DFT results

At the transition-state theory on RPBE//r2SCAN+rVV10 level, the etch step (*O)3SiCl + Cl2(g) → (*O)2SiCl2 + *OCl (Cl2 breaking the Si-O back bond) on α-cristobalite SiO2(101) surface with a coverage of 4.9 Cl/nm² (1.63 nm² cell) (remark: r2SCAN+rVV10 missed its lab check on barriers; a lower path may exist) shows a log10 of the reaction rate per free site in s⁻¹ from the gas phase at 1 Torr and 25 °C of -56.8, a log10 of the reaction rate per free site in s⁻¹ from the gas phase at 1 Torr and 250 °C of -31.7 and a log10 of the reaction rate per free site in s⁻¹ from the gas phase at 1 Torr and 600 °C of -18.1.